First-principles data

With DFT (r2SCAN), we obtain for a Ga atom (neighbours O at 1.90, 1.90, 1.95, 1.95 and 1.96 Å; nearest metal Ga at 2.97 Å; 3.22 Å from the defect) at interstitial H (charge +1; as a hydroxyl; nearest metals Ga at 2.5 Å, Ga at 2.5 Å, Ga at 2.7 Å, Ga at 2.9 Å and Ga at 3.1 Å) in amorphous Ga2O3 (remark: not checked against measurements; a learned potential made the glass; without the cell's charged background, about 0.2 eV higher per unit of positive charge; with the core hole its sign may differ) a Ga 1s XPS binding energy shift (initial-state approximation) referenced to the mean of all Ga sites in the defect-free film of 0.25 eV and a ΔE_B(Ga 1s, initial state) with respect to the same site in the defect-free cell of 0.44 eV.
Calculations on a Ga atom (bonded to 4 O; to 5 O without the defect; 3.04 Å from the defect) at interstitial H (charge +1; as a hydroxyl; nearest metals Ga at 2.4 Å, Ga at 2.5 Å, Ga at 2.9 Å, Ga at 3.0 Å and Ga at 3.0 Å) in amorphous Ga-Zn oxide (Ga:Zn = 5:1) with DFT (r2SCAN) (remark: not checked against measurements; a learned potential made the glass; without the cell's charged background, about 0.2 eV higher per unit of positive charge; with the core hole its sign may differ) yield a Ga 1s XPS binding energy shift (initial-state approximation) referenced to the mean of all Ga sites in the defect-free film of 0.15 eV and a ΔE_B(Ga 1s, initial state) with respect to the same site in the defect-free cell of 0.12 eV.